First-principles data

CH3 adsorbed on Ru(10-15) precovered with 1.8 (EtCp) per nm², 1.69 nm² cell | optB88-vdW//rev-vdW-DF2 (remark: the same calculation in rev-vdW-DF2 missed its lab check on clean surfaces; the clean surface's cell may differ in width) | change in adsorption energy relative to the clean surface (positive = weaker binding) 0.15 eV